DFT results

| crystal | space group | functional | result | lab value |
|---|---|---|---|---|
| Sr3ScIrO6 | R-3c | DFT-r2SCAN | magnetic moment per atom 0.0 Bohr magnetons per atom | - |
| manganosite (MnO) | - | r2SCAN+U | maximum local magnetic moment 4.25 μB; magnetisation μ_0M 0.00 T; energy of the lowest non-ferromagnetic order relative to the ferromagnetic state -71 meV per magnetic atom | ordered moment 5 μB (for Mn, neutron diffraction) |
| Tl2Si4O9 | P6_3/m | DFT-HSE06 | calculated band-gap energy 4.3 eV | - |
| Cs4Rb2MgV2PoO8 | P-3m1 | DFT-r2SCAN | ρ 4.01 g/cm^3; energy above the convex hull of competing phases 27 meV per atom; cohesive energy (E_coh) 4.51 eV per atom | - |